Computed values

Within r²SCAN, amorphous Si52Y25Sr23 oxynitride with 5% N (remark: a learned potential made the glass) is found to have a calculated bandgap with tail states of 4.082 eV.
melt-quenched amorphous Al0.51Y0.3Si0.19O1.595 was studied in HSE (remark: a learned potential made the glass), where its calculated bandgap with tail states equals 5.530 eV.
amorphous Si57Sc23Al11La9 oxynitride with 31% N was studied in HSE (remark: a learned potential made the glass), where its calculated bandgap with tail states equals 4.249 eV.
melt-quenched amorphous silicon magnesium oxynitride (Mg/(Si+Mg) = 0.15, N/(N+O) = 0.33) was studied in HSE (remark: a learned potential made the glass), where its calculated bandgap with tail states equals 4.574 eV.